Calculated properties

## beta1-Cu3Al (Fm-3m), r2SCAN structure
HSE06 + Boltzmann transport with a constant mean free path results
remark: not checked against measurements; the lattice has imaginary phonons at 295 K in one or more functionals
three-axis average of the transverse orbital MR at a field-mean free path product of 100 T nm: 0.96 %
three-axis average of the transverse orbital MR at a field-mean free path product of 1000 T nm: 18 %
relative resistivity change from orbital motion in a longitudinal magnetic field, averaged over three axes at Bℓ = 100 T nm: 0.37 %
relative resistivity change from orbital motion in a longitudinal magnetic field, averaged over three axes at Bℓ = 1000 T nm: 8.1 %

## Mg2Ga (P-62c), r2SCAN structure
PBEsol + Boltzmann transport with a constant mean free path results
remark: not checked against measurements
three-axis average of the transverse orbital MR at a field-mean free path product of 100 T nm: 6.1 %
three-axis average of the transverse orbital MR at a field-mean free path product of 1000 T nm: 120 %
relative resistivity change from orbital motion in a longitudinal magnetic field, averaged over three axes at Bℓ = 100 T nm: 2.5 %
relative resistivity change from orbital motion in a longitudinal magnetic field, averaged over three axes at Bℓ = 1000 T nm: 31 %

## HfRhSi (Pnma), r2SCAN structure, axes b < a < c
PBEsol + Boltzmann transport with a constant mean free path results
remark: not checked against measurements
three-axis average of the transverse orbital MR at a field-mean free path product of 100 T nm: 1.2 %
three-axis average of the transverse orbital MR at a field-mean free path product of 1000 T nm: 33 %
relative resistivity change from orbital motion in a longitudinal magnetic field, averaged over three axes at Bℓ = 100 T nm: 0.62 %
relative resistivity change from orbital motion in a longitudinal magnetic field, averaged over three axes at Bℓ = 1000 T nm: 15 %

## orthorhombic BaCd2 intermetallic (#74), structure optimized with r2SCAN, axes chosen so that c > b > a
PBEsol + Boltzmann transport with a constant mean free path results
remark: not checked against measurements
three-axis average of the transverse orbital MR at a field-mean free path product of 100 T nm: 4.8 %
three-axis average of the transverse orbital MR at a field-mean free path product of 1000 T nm: 96 %
relative resistivity change from orbital motion in a longitudinal magnetic field, averaged over three axes at Bℓ = 100 T nm: 2.2 %
relative resistivity change from orbital motion in a longitudinal magnetic field, averaged over three axes at Bℓ = 1000 T nm: 28 %

## orthorhombic Sr3Sn5 intermetallic (#63), r2SCAN-relaxed structure, b < a < c
LAK + Boltzmann transport with a constant mean free path results
remark: not checked against measurements
three-axis average of the transverse orbital MR at a field-mean free path product of 100 T nm: 3.5 %
three-axis average of the transverse orbital MR at a field-mean free path product of 1000 T nm: 89 %
relative resistivity change from orbital motion in a longitudinal magnetic field, averaged over three axes at Bℓ = 100 T nm: 1.9 %
relative resistivity change from orbital motion in a longitudinal magnetic field, averaged over three axes at Bℓ = 1000 T nm: 34 %

## orthorhombic MgNi2P (magnesium nickel phosphide) (#62), crystal structure from r²SCAN, lattice constants ordered c < b < a
HSE06 + Boltzmann transport with a constant mean free path results
remark: not checked against measurements
three-axis average of the transverse orbital MR at a field-mean free path product of 100 T nm: 4.3 %
three-axis average of the transverse orbital MR at a field-mean free path product of 1000 T nm: 86 %
relative resistivity change from orbital motion in a longitudinal magnetic field, averaged over three axes at Bℓ = 100 T nm: 1.9 %
relative resistivity change from orbital motion in a longitudinal magnetic field, averaged over three axes at Bℓ = 1000 T nm: 29 %

## B2 rhodium aluminide (#221), relaxed using the r2SCAN functional
LAK + Boltzmann transport with a constant mean free path results
remark: not checked against measurements
three-axis average of the transverse orbital MR at a field-mean free path product of 100 T nm: 0.67 %
three-axis average of the transverse orbital MR at a field-mean free path product of 1000 T nm: 26 %
relative resistivity change from orbital motion in a longitudinal magnetic field, averaged over three axes at Bℓ = 100 T nm: 0.077 %
relative resistivity change from orbital motion in a longitudinal magnetic field, averaged over three axes at Bℓ = 1000 T nm: 1.6 %

## orthorhombic TaNiB2 (tantalum nickel boride) (#62), r2SCAN-relaxed structure, b < a < c
PBEsol + Boltzmann transport with a constant mean free path results
remark: not checked against measurements
three-axis average of the transverse orbital MR at a field-mean free path product of 100 T nm: 1.9 %
three-axis average of the transverse orbital MR at a field-mean free path product of 1000 T nm: 39 %
relative resistivity change from orbital motion in a longitudinal magnetic field, averaged over three axes at Bℓ = 100 T nm: 0.68 %
relative resistivity change from orbital motion in a longitudinal magnetic field, averaged over three axes at Bℓ = 1000 T nm: 14 %

## beta-Ni3Sb (#225), relaxed using the r2SCAN functional
PBEsol + Boltzmann transport with a constant mean free path results
remark: not checked against measurements; the lattice has imaginary phonons at 295 K in one or more functionals
three-axis average of the transverse orbital MR at a field-mean free path product of 100 T nm: 0.49 %
three-axis average of the transverse orbital MR at a field-mean free path product of 1000 T nm: 13 %
relative resistivity change from orbital motion in a longitudinal magnetic field, averaged over three axes at Bℓ = 100 T nm: 0.39 %
relative resistivity change from orbital motion in a longitudinal magnetic field, averaged over three axes at Bℓ = 1000 T nm: 9.0 %

## B2 PdAl, relaxed using the r2SCAN functional
r2SCAN + Boltzmann transport with a constant mean free path results
remark: not checked against measurements
three-axis average of the transverse orbital MR at a field-mean free path product of 100 T nm: 0.61 %
three-axis average of the transverse orbital MR at a field-mean free path product of 1000 T nm: 14 %
relative resistivity change from orbital motion in a longitudinal magnetic field, averaged over three axes at Bℓ = 100 T nm: 0.13 %
relative resistivity change from orbital motion in a longitudinal magnetic field, averaged over three axes at Bℓ = 1000 T nm: 5.4 %

## trigonal Hg3NbF6 (mercury niobium fluoride) (#162), relaxed using the r2SCAN functional
PBEsol + Boltzmann transport with a constant mean free path results
remark: not checked against measurements; without dispersion, so weakly bound layers or chains may lie too far apart
three-axis average of the transverse orbital MR at a field-mean free path product of 100 T nm: 0.80 %
three-axis average of the transverse orbital MR at a field-mean free path product of 1000 T nm: 25 %
relative resistivity change from orbital motion in a longitudinal magnetic field, averaged over three axes at Bℓ = 100 T nm: 0.10 %
relative resistivity change from orbital motion in a longitudinal magnetic field, averaged over three axes at Bℓ = 1000 T nm: 3.1 %

## cubic perovskite SrNbO3 (Pm-3m), r2SCAN structure
r2SCAN with spin–orbit coupling + Boltzmann transport with a constant mean free path results
remark: not checked against measurements
three-axis average of the transverse orbital MR at a field-mean free path product of 100 T nm: 0.31 %
three-axis average of the transverse orbital MR at a field-mean free path product of 1000 T nm: 12 %
relative resistivity change from orbital motion in a longitudinal magnetic field, averaged over three axes at Bℓ = 100 T nm: 0.074 %
relative resistivity change from orbital motion in a longitudinal magnetic field, averaged over three axes at Bℓ = 1000 T nm: 1.6 %